InBa₃Sb₃ (space group Pnma); r2SCAN+rVV10; band centre from the valence band top (filled shells, Sb 5s): -8.47 eV; electrons per atom (filled shells, Sb 5p): 4.5; band centre from the valence band top (filled shells, Sb 5p): -1.44 eV
VTl₂Br₄Cl₂ (space group C2/m); r2SCAN+U+rVV10; band centre from the valence band top (filled shells, Br 4p): -1.67 eV; electrons per atom (filled shells, Cl 3p): 5.3; band centre from the valence band top (filled shells, Cl 3p): -2.63 eV
RhInI₆ (space group C2); r2SCAN+rVV10; band centre from the valence band top (filled shells, I 5p): -2.01 eV
VNp₂Cs₂Se₆ (space group C2/m); r2SCAN+rVV10; band centre from the valence band top (filled shells, V 3d): -0.95 eV; electrons per atom (filled shells, Se 4p): 4.6; band centre from the valence band top (filled shells, Se 4p): -2.48 eV
CdBiSe₂Br (space group C2/m); r2SCAN+rVV10; band centre from the valence band top (filled shells, Se 4p): -2.12 eV; electrons per atom (filled shells, Br 4p): 5.6; band centre from the valence band top (filled shells, Br 4p): -2.14 eV
Cs2PbSnI6 (space group P4/mmm); r2SCAN+rVV10; band centre from the valence band top (filled shells, Sn 5s): -6.39 eV; electrons per atom (filled shells, Sn 5p): 1.8; electrons per atom (filled shells, I 5p): 5.4; band centre from the valence band top (filled shells, I 5p): -2.77 eV
InCdIBr₄ (space group C2/m); r2SCAN+rVV10; band centre from the valence band top (filled shells, I 5p): -1.25 eV; electrons per atom (filled shells, Br 4p): 5.4; band centre from the valence band top (filled shells, Br 4p): -1.70 eV
TlNa₃As₂ (space group Ibam); r2SCAN+rVV10; band centre from the valence band top (filled shells, As 4p): -1.06 eV
UK₂As₂Se₆ (space group P1̄); r2SCAN+rVV10; band centre from the valence band top (filled shells, As 4s): -10.29 eV; electrons per atom (filled shells, As 4p): 2.7; electrons per atom (filled shells, Se 4p): 4.5; band centre from the valence band top (filled shells, Se 4p): -2.29 eV
AcNaRb₂Br₆ (space group P2₁/c); r2SCAN+rVV10; band centre from the valence band top (filled shells, Br 4p): -0.65 eV
Pb₆SeS₅ (space group C2/m); r2SCAN+rVV10; band centre from the valence band top (filled shells, S 3p): -2.75 eV
UCu₂NaBr₈ (space group P1̄); r2SCAN+U; band centre from the valence band top (filled shells, Br 4p): -2.28 eV
CCPS (space group P2₁/c); r2SCAN+rVV10; band centre from the valence band top (filled shells, S 3p): -3.04 eV
Ba₃Ge₂P₄ (space group C2/c); r2SCAN+rVV10; band centre from the valence band top (filled shells, P 3p): -1.69 eV
CrInSe₃ (space group Pnma); r2SCAN+rVV10; band centre from the valence band top (filled shells, Se 4p): -2.39 eV
Bi₂YbCaK₂ (space group P4̄m2); r2SCAN+rVV10; band centre from the valence band top (filled shells, Bi 6s): -10.72 eV; electrons per atom (filled shells, Bi 6p): 4.5; band centre from the valence band top (filled shells, Bi 6p): -2.10 eV